Calculated properties

formula  symmetry  system  functional  result
Al3AuGe2In3  No. 189  -1.2% equibiaxial strain in (10-10)  DFT-HSE06  energy difference ΔE with respect to the unstrained lattice 1.486 meV per atom; average of the two in-plane principal stresses (tension taken as positive) -0.974 GPa
CaGa4O7  C2/c  +1% uniaxial strain along [010]  DFT-PBEsol  energy difference ΔE with respect to the unstrained lattice 0.452 meV per atom; uniaxial stress (tension positive) 1.202 GPa
Cd7Se3Te4  No. 160  +2.4% shear, axes [1-100] and [0001]  bond-order (force field)  energy difference ΔE with respect to the unstrained lattice 0.950 meV per atom; shearing stress (τ) 0.406 GPa
AlNaSi  No. 129  -2% equibiaxial strain in (001)  PET-OMat-S (machine-learned potential)  energy difference ΔE with respect to the unstrained lattice 5.200 meV per atom; average of the two in-plane principal stresses (tension taken as positive) -2.082 GPa
C3In5N  No. 186  +1.5% equibiaxial strain in (10-10)  PET-OMAD-S (machine-learned potential)  energy difference ΔE with respect to the unstrained lattice 4.042 meV per atom; average of the two in-plane principal stresses (tension taken as positive) 2.542 GPa
HgPb4Te5  No. 139  +2% biaxial strain in (001), no Poisson relaxation  PET-MAD-S 1.6 (machine-learned potential)  energy difference ΔE with respect to the unstrained lattice 8.491 meV per atom; average of the two in-plane principal stresses (tension taken as positive) 1.890 GPa
ordered ZrTa0.5Nb0.5Ge  No. 71  +2.4% equibiaxial strain in (001)  DFT-PBEsol  energy difference ΔE with respect to the unstrained lattice 20.47 meV per atom; average of the two in-plane principal stresses (tension taken as positive) 7.202 GPa
MgO4Sr  No. 5  +1.5% equibiaxial strain in (100)  MACE-MPA-0 (machine-learned potential)  energy difference ΔE with respect to the unstrained lattice 2.845 meV per atom; average of the two in-plane principal stresses (tension taken as positive) 2.354 GPa
MgPb3Se2Te2  No. 160  -3% biaxial strain in (10-10), no Poisson relaxation  DFT-PBEsol  energy difference ΔE with respect to the unstrained lattice 20.68 meV per atom; average of the two in-plane principal stresses (tension taken as positive) -4.089 GPa
Co7Ni5  No. 25  +3% uniaxial strain parallel to [001]  MACE-MPA-0 (machine-learned potential)  energy difference ΔE with respect to the unstrained lattice 6.302 meV per atom; uniaxial stress (tension positive) 6.309 GPa
AuLaO2  No. 58  +1.5% equibiaxial strain in (010)  DFT-PBEsol  energy difference ΔE with respect to the unstrained lattice 3.650 meV per atom; average of the two in-plane principal stresses (tension taken as positive) 2.368 GPa
Cu5Ti  No. 216  +1% uniaxial strain parallel to [110]  EAM (force field)  energy difference ΔE with respect to the unstrained lattice 0.541 meV per atom; uniaxial stress (tension positive) 1.249 GPa